Calculated properties

Crystal & Space group & System & Functional & Result \\
\hline
SrCaSn$_2$O$_6$ & Pmc2$_1$ & - & r2SCAN meta-GGA & vibrational free energy (50 K) 60 meV/atom; vibrational free energy (100 K) 59 meV/atom; vibrational free energy (200 K) 49 meV/atom; vibrational free energy (298 K) 31 meV/atom; vibrational free energy (600 K) -61 meV/atom; vibrational free energy (1000 K) -239 meV/atom \\
Ni$_3$Ga$_7$ & Im$\bar{3}$m & - & r2SCAN meta-GGA & superconducting temperature at other mu star (0.10) 0.10 K; superconducting temperature at other mu star (0.16) 0.00 K \\
MgCrSe2 & P4/mmm & at 300 K & r2SCAN meta-GGA & frequency below which heat is carried in 100 nm grains (50%) 89 cm-1; frequency below which heat is carried in 100 nm grains (90%) 144 cm-1 \\
MgAl$_2$Te$_2$Se$_2$ & P1 & - & r2SCAN+rVV10 & highest phonon frequency 380 cm-1; highest longitudinal phonon frequency at gamma 379 cm-1; mean phonon frequency 188 cm-1; Debye temperature of the mean phonon frequency 360 K; widest phonon gap 59 cm-1; zero point energy 34.9 meV/atom \\